First-principles data

At the r2SCAN level, In2AlSb3 in #119 shows a computed widest gap near the Fermi level of 0.602 eV and a computed gap between filled and empty levels of 0.602 eV.

According to r2SCAN, the (110) surface of rock-salt CaS in Fm-3m (10.0 Å film) (remark: doubtful: it includes the strain energy of another functional's geometry) has a surface energy of 1.07 J/m2.

At the PBE+D3(BJ) level, BiSbS2I2 in #26 shows a lattice constant a of 4.105 Å, a lattice constant b of 10.16 Å and a lattice constant c of 8.441 Å.

At the LDA level, InGa2Al2Sb4As in #8 shows a hole mass (harmonic mean over directions) of 0.077 m_e and an energy of mixing from InGa2Al2Sb5 and InGa2Al2As5 in the Cm structure of 18.66 meV/atom.